Computed values

## TiZrPTe2, sheet, uniaxial strain of +4.8% in the sheet plane, transverse to the shortest primitive vector, no Poisson relaxation
PBEsol results
work function: 5.13 eV